DFT results

compound	case	method	remark	result
sapphire (Al2O3)	Mo_Al, q = +3	r2SCAN	such values missed their lab check	initial-state O 1s binding-energy shift from the perfect crystal (mean over 3 atoms 1.8 Å from the defect's centre) 3.36 eV; initial-state O 1s binding-energy shift from the perfect crystal (mean over 3 atoms 2.0 Å from the defect's centre) 2.43 eV; initial-state O 1s binding-energy shift from the perfect crystal (mean over 3 atoms 3.2 Å from the defect's centre) 1.27 eV
m-HfO2	Sn_Hf, total magnetic moment 1 μB for q = -1 and 0 μB for q = -2	HISS	one charge is never the lowest (negative U); the host also self-traps holes; such values missed their lab check	vertical emission energy if radiative (hole capture at charge -2) 3.75 eV; vertical photoionization energy (hole release from charge -1) 6.28 eV
bare TiN(100) vs. a-SiO2, σ(OH) = 4.1 nm⁻²	initial uptake of bis(tert-butylimido)bis(dimethylamido)molybdenum after the inhibitor (dimethylamino)trimethylsilane (100 Pa; a full layer wherever it stays), precursor partial pressure 10 Pa	transition-state theory on r2SCAN+rVV10 (no better than guessing on published processes)	this method missed its lab check on sticking probabilities; first steps on ideal surfaces, not a film's selectivity; one patch of a glass that a learned potential made; the slab has a lower form; this approach missed its lab check on selectivity; uptake on SiO2 is rough; uptake on TiN(100) may be too high	log10 of the uptake rate on TiN(100) over that on SiO2 (150 °C) 30.5; log10 of the uptake rate on TiN(100) over that on SiO2 (250 °C) 27.0
Pca2_1 ZrO2 (111) slab in vacuum (5 cation layers)	c as the polar axis, uptake of 2 H2O per surface in a 46 Å² cell	r2SCAN on r2SCAN+rVV10 geometries	the same calculation in r2SCAN+rVV10 missed its lab check; includes the effect of the field from its faces' net charge; it may have no barrier to the lower form; only metastable	energy change from the bare film (per H2O taken up, negative if favorable) -1.328 eV